DFT results

HSE06 gives C on Al's site in wurtzite AlN [P63mc] (charge -2, spin 1/2, about Cs symmetry) (remark: this charge is never the stable one) a total spin population on the Al atoms of 0.09 electrons, a total spin population on the C atoms of 0.70 electrons and a total spin population on the N atoms of 0.21 electrons. HSE06 predicts that the point defect V_O in α-aluminium oxide [#167] (+1 charge state, S = 1/2, symmetry close to C2) has a total spin population on the Al atoms of 0.67 electrons and a total spin population on the O atoms of 0.33 electrons.